Simulation summary

formula	space group	system	theory	remark	result
alpha-quartz germanium dioxide	P3$_1$21	Ce-for-Ge substitution	HSE06	less sure for a partly filled d or f shell; a charge may not be stable; the host's gap may be too narrow; not checked against measurements	(+1/0) charge transition level above the VBM 1.00 eV; (+1/0) charge transition level below the CBM 4.59 eV
ordered Ga$_{0.875}$Al$_{0.125}$As	F-43m	W-for-Al substitution, an ordered alloy	DD-RSH-CAM	spin-orbit coupling matters here, and is left out; less sure for a partly filled d or f shell	(+1/0) charge transition level above the VBM 0.95 eV; (+1/0) charge transition level below the CBM 0.76 eV; (0/-1) charge transition level above the VBM 1.49 eV; (0/-1) charge transition level below the CBM 0.22 eV
wurtzite AlN	P63mc	Be on Al's site next to Ti on Al's site, in its lowest form at each charge	HSE06	not checked against measurements	(0/-1) charge transition level above the VBM 4.05 eV; shift per unit pressure of the (0/-1) defect level measured from the valence band edge, E$_T$ − E$_V$ 15 meV/GPa; pressure dependence of the (0/-1) level depth below E$_C$, d(E$_C$ − E$_T$)/dP 28 meV/GPa
corundum (alumina)	-	W-for-Al substitution, net spin 1 μB at charge -2 and 0 μB at charge -3	HISS	one charge is never the lowest (negative U); a lower state was found; this method missed its lab check	(-2/-3) charge transition level above the VBM 8.32 eV; (-2/-3) charge transition level below the CBM 1.12 eV
4H-silicon carbide	P6$_3$mc	defect pair of a C antisite on the Si site and a P-for-Si substitution, on the quasi-cubic site of Si and the quasi-cubic site of Si, net spin 0 μB at charge +1 and 1 μB at charge 0	HSE06	one charge is never the lowest (negative U)	(+1/0) charge transition level above the VBM 3.00 eV; (+1/0) charge transition level below the CBM 0.14 eV
interstitial Sc in amorphous BN with sp²-hybridized bonding	-	mean over cells' lowest sites	HSE06 on r2SCAN geometries	not checked against measurements; the glass is a bond-switching model; charge or spin leaves the guest in some cells; the guest binds to a flaw of the glass in some cells; this method may prefer other sites	(+3/+2) charge transition level above the VBM 0.00 eV
HfZrO4	P21	Se on O's site, an ordered alloy, on the 2a site with 2 Zr + 1 Hf + 1 O neighbours at a mean 2.21 Å	G0W0 from r2SCAN + r2SCAN relaxation energies	the host's gap may be too narrow; not converged with the cell's size; not checked against measurements	(+2/0) charge transition level above the VBM 2.10 eV
zinc-blende cadmium telluride	-	Re-for-Cd substitution, net spin 0 μB at charge +1 and 1 μB at charge 0, in a metastable form at charge 0	r2SCAN	a lower electronic state was found; this method missed its lab check	(+1/0) charge transition level above the VBM 1.09 eV; (+1/0) charge transition level below the CBM 0.08 eV
B-Nb2O5	C2/c	Re on Nb's site	G0W0 from r2SCAN + r2SCAN relaxation energies	spin-orbit coupling matters here, and is left out; less sure for a partly filled d or f shell; the host's gap is unsure; not converged with the cell's size; not checked against measurements	(+2/+1) charge transition level above the VBM 2.55 eV
MgAl2O4 spinel	Fd-3m	Zn on Al's site	HSE06	a lower state may be missing; the host's gap may be too narrow; not checked against measurements	(+1/0) charge transition level above the VBM 0.74 eV; (+1/0) charge transition level below the CBM 6.44 eV; (0/-1) charge transition level above the VBM 1.40 eV; (0/-1) charge transition level below the CBM 5.78 eV
YAG (YAG)	-	N-for-O substitution	r2SCAN with HSE06 band edges	the host's gap may be too narrow; this method missed its lab check	(+3/+1) charge transition level above the VBM 1.47 eV; (+3/+1) charge transition level below the CBM 4.79 eV
2H-molybdenum diselenide	P6$_3$/mmc	Li-for-Mo substitution	HSE06	-	(0/-1) charge transition level above the VBM 0.24 eV; (0/-1) charge transition level below the CBM 1.17 eV; (-1/-2) charge transition level above the VBM 0.87 eV; (-1/-2) charge transition level below the CBM 0.55 eV
Pb_Te in free-standing monolayer 2H-MoTe$_2$	-	-	HSE06	the defect holds the carrier little better than the perfect sheet does; such values missed their lab check	(-1/-2) charge transition level above the VBM 1.72 eV; (-1/-2) charge transition level below the CBM -0.15 eV; defect level ε(-1/-2) with respect to the vacuum level -3.50 eV
an extra Y atom in amorphous SiOCN with 11% H	-	mean over cells' lowest sites	DD-PBE0 on r2SCAN geometries	not checked against measurements; the glass is a bond-switching model; charge or spin leaves the guest in some cells	(+1/0) charge transition level above the VBM 5.02 eV
c-boron nitride	-	Si-for-B substitution, net spin 1 μB at charge 0 and 0 μB at charge -1	HISS	one charge is never the lowest (negative U); this method missed its lab check	(0/-1) charge transition level above the VBM 6.01 eV; (0/-1) charge transition level below the CBM 0.64 eV
F on S's site in free-standing monolayer GeS (puckered)	-	-	r2SCAN+rVV10	such values missed their lab check	(+1/0) charge transition level above the VBM 0.77 eV; (+1/0) charge transition level below the CBM 1.21 eV; defect level ε(+1/0) with respect to the vacuum level -4.56 eV